Calculated properties

crystal  space group  method  energy separation between the two highest valence bands [eV]
B2 Na1 O5 Sc1  P2$_{1}$/c  r2SCAN  0.00
La3 O12 Sc5  Ia-3d  r2SCAN  0.08